Computed values

TaVPt2 in C2/m by HSEsol -> D(E) averaged from about 0.4 eV below to about 0.4 eV above EF 0.569 states/eV per atom, enthalpy of mixing ΔH_mix from the Pmma end members VPt and TaPt -28.23 meV atom⁻¹